Reacted hexafluoroacetylacetone (enol) (split into C5HF6O2 (on Ta) and H (on Ta)) on bare θ-TaN(0001), ending in Ta (areal coverage of 1.12 per square nanometer) was studied in r²SCAN on r²SCAN+rVV10 geometries (remark: the surface is metastable, as it has a lower form; other products may be lower), where its Φ_(surface+adsorbate) equals 5.38 eV.
The adsorbed product of the step N2H4 → NHNH2* + H* (N2H4 dissociates at a bond to H) on bare (110)-oriented copper surface (areal coverage of 0.93 per square nanometer) was studied in r²SCAN on r²SCAN+rVV10 geometries (remark: the product may have lower forms), where its Φ_(surface+adsorbate) equals 3.73 eV.
The adsorbed product of the step AlCl3 → AlCl2* + Cl* on bare (110)-oriented tungsten surface (areal coverage of 0.88 per square nanometer) was studied in r²SCAN on r²SCAN+rVV10 geometries (remark: the product may have lower forms), where its Φ_(surface+adsorbate) equals 5.28 eV.
Intact adsorbed dicobalt hexacarbonyl tert-butylacetylene on bare (0001)-oriented ruthenium surface (areal coverage of 0.63 per square nanometer) was studied in r²SCAN on r²SCAN+rVV10 geometries (remark: partly dissociated, with a bond stretched by over 18%), where its Φ_(surface+adsorbate) equals 5.12 eV.
Reacted SiBr4 (split into Br2Si (on Si and Ti) and 2 × Br (on Ti)) on bare C54-TiSi2(001) (coverage 0.64 per nm²) was studied in r²SCAN on r²SCAN+rVV10 geometries (remark: the thin slab distorts; the surface is metastable, as it has a lower form; other products may be lower), where its Φ_(surface+adsorbate) equals 4.53 eV.
The adsorbed product of the step SiH2Cl2 → SiH2Cl* + Cl* on bare Pt(111) (coverage 0.94 per nm²) was studied in r²SCAN on r²SCAN+rVV10 geometries (remark: the program warned about the relaxation's electronic state; the product may have lower forms), where its Φ_(surface+adsorbate) equals 5.38 eV.
The adsorbed product of the step SiH4 → SiH3* + H* on clean TiN(100) (areal coverage of 0.86 per square nanometer) was studied in r²SCAN on r²SCAN+rVV10 geometries (remark: the program warned about the relaxation's electronic state; the product may have lower forms), where its Φ_(surface+adsorbate) equals 3.89 eV.